At the DFT (r2SCAN) level, ordered GaAs0.25P0.75 in P-43m shows a specific heat at 300 K of 0.398 J/(g K).